r2SCAN gives Cu2PS4 in I-42m ((001) plane strained biaxially by +1.2%) an electronic density of states near the Fermi level (within about 0.2 eV) of 0.893 states/eV per atom, an elastic strain energy of 0.057 meV/atom and a ⟨σ∥⟩ (tension positive) of 0.136 GPa.
HSE06 predicts that Rb2SrMgBi2 in P-4m2 has a frequency of the lowest Γ-point optical mode (negative values denote imaginary frequencies) of 44.08 cm^-1.
HSE06 gives HfZr2TiO8 in Pm ((001) plane strained biaxially by +1%) a theoretical Eg^dir of 5.228 eV.
PET-MAD-S 1.6 (machine-learned potential) gives RaGa2H6 in R3m an elastic tensor component C44 of 7.14 GPa, a Poisson's ratio νH in the Hill approximation of 0.297, a longitudinal sound speed in the polycrystalline material of 2.578 km s⁻¹, a polycrystalline transverse sound velocity of 1.384 km s⁻¹ and a Debye temperature from elastic constants of 177.0 K.
PBEsol gives EuSc2O4I in P4/mmm an enthalpy of formation of -2.98 eV/atom.
HSE06 gives LaPtSn2Si in I4mm (remark: without LO-TO splitting) a top zone-centre optical mode of 380 cm^-1.
LDA predicts that Ba3CdN2O in P4/mmm has a volume of 22.0 Å³/atom.
PBEsol predicts that PbGe2Te3 in Cm ((001) plane strained biaxially by -1%) has an elastic strain energy of 0.913 meV/atom and a ⟨σ∥⟩ (tension positive) of -0.403 GPa.
EAM (force field) predicts that NiCu3 in P4/mmm has an E − E(I4/mmm) of 17.35 meV/atom.
Measurements on Si0.5Ge0.5 (alloy, amorphous) find an optical gap of 1.43 eV (film, hydrogenated a-Si,Ge:H, about 50 at.% Ge, magnetron sputtered, Tauc plot). vdW-DF3-opt2 gives zinc-blende SiGe in F-43m a theoretical band gap of 0.56 eV.
HISS gives Sc4Ir2Au in R-3m a theoretical band gap of 0.00 eV.
PBEsol predicts that AlIn3P2AsSb in P1 (-1% axial strain in the [010] direction) has a frequency of the lowest Γ-point optical mode (negative values denote imaginary frequencies) of 54.43 cm^-1.
r2SCAN gives barium aluminum niobate in Fm-3m (remark: doubtful) a CBM effective mass of 1.08 m0.
r2SCAN gives zinc peroxide in Pa-3 a volume of 9.6 Å³/atom.
PET-MAD-S 1.6 (machine-learned potential) predicts that HfNbN2 in P6_3/mmc has a volume of 11.2 Å³/atom.
PET-OMat-S+D3(BJ) (machine-learned potential) predicts that Cs4BeSb2 in R-3m has a compression modulus of 11 GPa.
HSE06 gives YRhPtZn in F-43m a theoretical band gap of 0.00 eV.
HSE06 gives In2SeBr3Cl in Fmm2 a theoretical band gap of 2.10 eV.
HSE06 predicts that LaScNiCu in Amm2 (remark: doubtful: it includes the strain energy of another functional's geometry) has an enthalpy of formation of -0.25 eV/atom.
LDA gives Ta3MoC4 in Pmmm an electronic density of states near the Fermi level (within about 0.2 eV) of 0.386 states/eV per atom.
TASK predicts that Ca2Co4B4ON in Cmmm (+2.4% uniaxial strain along [100], other dimensions held) has an electronic density of states near the Fermi level (within about 0.4 eV) of 0.487 states/eV per atom.
PET-OMAD-S (machine-learned potential) predicts that Cu2CdGeS2Se2 in Fmm2 ((001) plane strained biaxially by -1.2%) has a volume of 20.7 Å³/atom.
PET-OMAD-S+D3(BJ) (machine-learned potential) gives NaICl2 in P6_3/mmc an elastic tensor component C11 of 18.13 GPa, an elastic tensor component C12 of 11.08 GPa, an elastic tensor component C13 of 18.63 GPa, an elastic tensor component C33 of 67.70 GPa and an elastic tensor component C44 of -2.03 GPa.
HSE06 gives Rb2VCl3F in Immm (+0.8% axial strain in the [001] direction) (remark: not the ground state) a theoretical band gap of 3.23 eV.